Calculated properties

[r2SCAN] orthorhombic Ir-Ni-Pd compound IrNi₃Pd₂ [Amm2, orthorhombic]: ρ = 12.36 g/cm^3, avg. NN distance r_NN = 2.541 Å, cell length a = 4.371 Å, lattice parameter b = 2.649 Å, unit-cell edge length c = 13.49 Å, average bond length from Ni to its 12 closest atoms = 2.634 Å
[PBEsol] BaEuH2Cl2 [Imma]: ρ = 5.028 g/cm^3, avg. NN distance r_NN = 2.664 Å, cell length a = 5.862 Å, lattice parameter b = 5.923 Å, unit-cell edge length c = 13.78 Å, average bond length from Eu to its 4 closest atoms = 2.400 Å
[PBEsol] orthorhombic Cu1 Hf1 Li1 S4 Zn1 [P222, orthorhombic]: ρ = 4.612 g/cm^3, avg. NN distance r_NN = 2.322 Å, cell length a = 5.358 Å, lattice parameter b = 5.404 Å, unit-cell edge length c = 5.503 Å, average bond length from Cu to its 4 closest atoms = 2.295 Å
[HSE06] monoclinic Cd2 Hg2 Se2 Te3 Zn1 [Cm, monoclinic]: ρ = 6.500 g/cm^3, avg. NN distance r_NN = 2.668 Å, cell length a = 14.74 Å, lattice parameter b = 4.472 Å, unit-cell edge length c = 10.93 Å, lattice parameter β (conventional cell) = 119.2 deg